Simulation summary

Calculations on AgNiFeSnO<sub>5</sub> (Pmn2<sub>1</sub>, no. 31) with r2SCAN+U yield a bulk modulus B of 161 GPa.
Calculations on Mg<sub>2</sub>NiRh<sub>5</sub>Si<sub>2</sub> (P4/mbm, no. 127) with DFT (PBEsol) yield a largest atom-resolved magnetic moment of 0.72 μB, a saturation magnetization of 0.10 T, a magnitude of the spin polarisation of the Fermi-level density of states of 50 % and a min(E<sub>non</sub>-FM) − E<sub>FM</sub> of 10 meV per magnetic atom.
With r2SCAN+rVV10, we obtain for Y<sub>3</sub>RuSb<sub>6</sub> (P2<sub>1</sub>, no. 4) a ΔH<sub>f</sub> of -0.9 eV per atom.
With r2SCAN meta-GGA, we obtain for Ta<sub>3</sub>NiH<sub>4</sub> (R3c, no. 161) a ΔH<sub>f</sub> of -0.1 eV per atom.
Calculations on Mn<sub>2</sub>VS<sub>4</sub> (Imma, no. 74) with r2SCAN meta-GGA (remark: the magnetic order is undecided) yield a largest atom-resolved magnetic moment of 4.08 μB, a saturation magnetization of 0.53 T, a magnitude of the spin polarisation of the Fermi-level density of states of 100 % and a min(E<sub>non</sub>-FM) − E<sub>FM</sub> of -3 meV per magnetic atom.
Calculations on Li<sub>6</sub>Nb<sub>4</sub>Mn<sub>5</sub>H<sub>30</sub> (I4, no. 79) with r2SCAN meta-GGA (remark: the magnetic order is undecided) yield a largest atom-resolved magnetic moment of 0.39 μB, a saturation magnetization of 0.04 T and a min(E<sub>non</sub>-FM) − E<sub>FM</sub> of 3 meV per magnetic atom.
Calculations on AlVSiBO<sub>6</sub> (C2, no. 5) with r2SCAN+U yield a largest atom-resolved magnetic moment of 2.29 μB, a saturation magnetization of 0.00 T and a min(E<sub>non</sub>-FM) − E<sub>FM</sub> of -6.5 meV per magnetic atom.
With PBEsol+DMFT at 600 K with no U on the anions and a fixed double counting, we obtain for CoPd<sub>6</sub>AuSe<sub>4</sub>S<sub>4</sub> (P-4, no. 81) (double counting: fixed, bands: pbesol, kelvin: 600) a magnetic-ion contribution to the states at the poorer edge of the DMFT gap (0 if there is no gap or a wide band sets it) of 0.00 %.
With r2SCAN meta-GGA, we obtain for LaYH4 (P4/mmm) a rigidity modulus of 46 GPa and a modulus of elasticity of 115 GPa.
With r2SCAN+U, we obtain for LuFe<sub>2</sub>CrO<sub>6</sub> (R3, no. 146) a calculated min. direct gap of 2.22 eV.
With r2SCAN meta-GGA, we obtain for Co<sub>7</sub>PtB (F-43m, no. 216) an average volume per atom of 11 Å3/atom.
With r2SCAN+rVV10, we obtain for dimanganese arsenide (P4/nmm, no. 129) a density of 6.78 g/cm3, a cohesion energy of 3.71 eV per atom and a density of states at the Fermi level of 0.357 per eV per atom.